First-principles data

compound & method & remark & adsorption energy referenced to the isolated gas-phase atom (negative if bound) [eV] \\
\hline
isolated Co atom on Rh(111) precovered with 1/4 monolayer of C & DFT-PBEsol & the same calculation in r2SCAN+rVV10 missed its lab check on metal adatoms; the added element's arrangement is assumed & -6.889 \\
a single Cl adatom on bare Si(100), with buckled dimers (p(2×2)) & DFT-PBEsol & not checked against measurements & -4.136 \\
one adsorbed Nb atom on an Ag(111) substrate & DFT-PBEsol & the same calculation in r2SCAN+rVV10 missed its lab check on metal adatoms & -3.093 \\
single O adatom on clean TiC(100) & RPBE & not checked against measurements & -4.983 \\
single Sn adatom on clean NiSi(010) (Pnma setting with b as the shortest axis) & rev-vdW-DF2 & the same calculation in r2SCAN+rVV10 missed its lab check on metal adatoms; probably depends on the cell's size; the thin slab distorts; the surface is metastable, as it has a lower form & -4.188 \\
single Ga adatom on clean InP(110) & rev-vdW-DF2 & the same calculation in r2SCAN+rVV10 missed its lab check on metal adatoms & -1.985 \\
one adsorbed F atom on an Re(0001) substrate & RPBE & not checked against measurements & -3.946 \\
a single O adatom on bare anatase TiO2(101) & r2SCAN+rVV10 & not checked against measurements & -2.148 \\